Calculations on the band of the Si-H stretch of SiH bonded to three Si (12 modes per cell) on Si(110), with one H on each top Si atom (1.3 nm² cell) with rev-vdW-DF2 yield a mean bond distance of the stretching bonds of 1.508 Å.